First-principles data

According to DFT (PBEsol), In2Cu [Fm-3m] (+1.6% uniaxial strain along [001]) has a lowest optical-branch frequency at the BZ center (negative for an imaginary mode) of 115.2 cm-1.
At the PET-OMAD-S (machine-learned potential) level, orthorhombic C₂HfTi [Pmmn, no. 59] shows a lowest optical-branch frequency at the BZ center (negative for an imaginary mode) of 141.9 cm-1.
At the DFT (PBEsol) level, tetragonal K₂La₂O₁₀Si₃ [I4/mmm, no. 139] shows a lowest optical-branch frequency at the BZ center (negative for an imaginary mode) of 76.58 cm-1.
At the PET-MAD-S 1.6 (machine-learned potential) level, zinc-blende AlP [F-43m] (+1.2% biaxial strain in the (110) plane) shows a lowest optical-branch frequency at the BZ center (negative for an imaginary mode) of 421.5 cm-1.
According to DFT (PBE), trigonal N₂SiZn [P3m1, no. 156] (at a pressure of 9 GPa) has a lowest optical-branch frequency at the BZ center (negative for an imaginary mode) of 158.3 cm-1.
At the PET-OMAD-S+D3(BJ) (machine-learned potential) level, β-BiI [C2/m] shows a lowest optical-branch frequency at the BZ center (negative for an imaginary mode) of 21.96 cm-1.
At the MACE-MPA-0 (machine-learned potential) level, tetragonal O₉PbSr₃Ti₂ [P4/mmm, no. 123] shows a lowest optical-branch frequency at the BZ center (negative for an imaginary mode) of -216.5 cm-1.
At the MACE-MPA-0 (machine-learned potential) level, SnSi7 [P-43m] (+0.5% biaxial strain in the (001) plane) shows a lowest optical-branch frequency at the BZ center (negative for an imaginary mode) of 106.0 cm-1.
At the MACE-MPA-0 (machine-learned potential) level, monoclinic Hf₅N₆Nb [C2/m, no. 12] shows a lowest optical-branch frequency at the BZ center (negative for an imaginary mode) of 75.09 cm-1.
At the MACE-MPA-0 (machine-learned potential) level, hexagonal AlC₄SiZr₆ [P6̄m2, no. 187] shows a lowest optical-branch frequency at the BZ center (negative for an imaginary mode) of 62.86 cm-1.
At the EAM (force field) level, orthorhombic TiW [Cmmm, no. 65] shows a lowest optical-branch frequency at the BZ center (negative for an imaginary mode) of 99.47 cm-1.
According to PET-OMat-S+D3(BJ) (machine-learned potential), Na5PH2 [P4/mmm] has a lowest optical-branch frequency at the BZ center (negative for an imaginary mode) of 104.9 cm-1.